* WNbSi4 (space group P4/nmm): PBEsol formation energy -0.51 eV/atom
* YIrAl2 (space group Cmcm): PET-OMat-S (machine-learned potential) formation energy -0.86 eV/atom